Simulation summary

Q: What does PBE give for La$_2$NiZnSb$_4$ (No. 115) (under an applied pressure of 4 GPa)?
A: The density of states N(E) averaged over approximately E$_F$ ± 0.2 eV is 0.326 states/eV per atom.

Task: estimate the PBEsol result for PbCdSSe (No. 160) (under an applied pressure of 4 GPa).
Answer: electron band mass 0.21 m_0